DFT-PBE run on Ru₃Ni intermetallic (P6̄m2, no. 187), neutral missing nickel atom, under +1% of biaxial strain in the (0001) plane, 36-atom cell finished: density of states within about 0.4 eV of the Fermi level = 1.078 states/eV per atom